[r²SCAN on HSE06 geometries] Si-I, substitutional Ti atom, charge -1, spin 1/2, about D2d symmetry, nucleus: Si with 4 Si at 2.35 to 2.36 Å, 7.71 Å from the atom with the most spin, mean of 4 alike (remark: sensitive to the k-mesh; the isotropic part lacks core polarization): isotropic ²⁹Si hyperfine coupling a = 1.09 MHz, axial ²⁹Si hyperfine coupling b (A∥ = a + 2b) = 0.12 MHz